DFT results

With r2SCAN+rVV10, we obtain for Sm6Ni15Sb10 (space group P63/m) a density of 8.88 g/cm³, an energy above competing phases of 9 meV/atom and a states at Fermi level of 0.63 per eV per atom.